Computed values

| Formula | System | Functional | Remark | Result |
|---|---|---|---|---|
| gas-phase reaction ZrBr4 + H2O → ZrBr3(OH) + HBr | - | ωB97M(2)//PBE0-D3(BJ) | not checked against measurements; the barrier from the reactants' complex may be much higher | one-step barrier height in enthalpy at 298 K with respect to the free reactants 24.2 kJ/mol |
| gas-phase reaction Ga(OEt) → GaH + MeCHO | - | r²SCAN-D4//PBE0-D3(BJ) | not checked against measurements; the saddle lies below the separated products | enthalpy of activation, ΔH‡, at T = 298 K for one step 169.0 kJ/mol |
| ligand redistribution CuCl(g) + SiH(CH3)3(g) → CuH(g) + SiCl(CH3)3(g) | - | PW6B95-D3(BJ)//ωB97X-D3(BJ) | not checked against measurements; the saddle lies below the separated products | H(TS) − H(separated reactants) at 298 K on the singlet (S = 0) surface -7.2 kJ/mol |
| gas-phase reaction TeH(OMe) → Te + MeOH | - | CCSD(T)//PBE0-D3(BJ) | not checked against measurements; the products need a change of spin | enthalpy of activation, ΔH‡, at T = 298 K for one step 154.7 kJ/mol |
| ligand redistribution SiCl4(g) + Al(CH3)3(g) → SiCl3CH3(g) + Al(CH3)2Cl(g) | - | r²SCAN-D4//ωB97X-D3(BJ) | not checked against measurements | H(TS) − H(separated reactants) at 298 K on the singlet (S = 0) surface 68.0 kJ/mol |
| ligand redistribution TaCl5(g) + SiH(CH3)3(g) → TaHCl4(g) + SiCl(CH3)3(g) | - | PBE0-D3(BJ)//ωB97X-D3(BJ) | not checked against measurements | H(TS) − H(separated reactants) at 298 K on the singlet (S = 0) surface 40.7 kJ/mol |
| reaction of HfF4 with HCOOH to form Hf(HCOO)F3 and HF in the gas phase | - | PBE0-D3(BJ)//ωB97X-D3(BJ) | the same calculation in ωB97M-V missed its lab check on activation energies; the saddle lies below the separated products | H(TS) − H(separated reactants) at 298 K on the singlet (S = 0) surface -13.7 kJ/mol |
| the gas-phase reaction ZnH(NMe2) → ZnH2 + MeN=CH2 | - | ωB97M(2)//PBE0-D3(BJ) | not checked against measurements | enthalpy of activation, ΔH‡, at T = 298 K for one step 176.3 kJ/mol |
| the gas-phase reaction BiCl3 + HF → BiFCl2 + HCl | - | CCSD(T)//PBE0-D3(BJ) | not checked against measurements; the barrier from the reactants' complex may be much higher | one-step barrier height in enthalpy at 298 K with respect to the free reactants 46.5 kJ/mol |
| gas-phase reaction HfCpCl3 + HOSiH2OSiH2OH → Hf(OSiH2OSiH2OH)CpCl2 + HCl | path: proton relay through the neighboring OH; second reactant: a molecular model of a pair of neighbouring silanols; surface modeled: silica | r²SCAN-D4//ωB97X-D3(BJ) | not checked against measurements; the direct proton transfer may be lower | H(TS) − H(separated reactants) at 298 K on the singlet (S = 0) surface -12.1 kJ/mol |
| the gas-phase reaction SiEt4 → SiHEt3 + C2H4 | - | CCSD(T)//PBE0-D3(BJ) | not checked against measurements | enthalpy of activation, ΔH‡, at T = 298 K for one step 365.1 kJ/mol |
| gas-phase abstraction reaction of NbF5 with CH3 to give NbF4 and CH3F | - | PBE0-D3(BJ)//ωB97X-D3(BJ) | the same calculation in ωB97M-V missed its lab check on activation energies | activation enthalpy at 298 K relative to the separated reactants on the doublet surface 87.1 kJ/mol |